{"formula": "HCOOH adsorbed on bare θ-TaN(0001), ending in Ta", "case": "associative (non-dissociative) adsorption at 1.12 nm⁻²", "xc": "rev-vdW-DF2", "remark": "the surface is metastable, as it has a lower form; at best metastable, as a reacted form is lower in r2SCAN+rVV10", "shortest C(adsorbate)-Ta(surface) bond length [Å]": 2.19}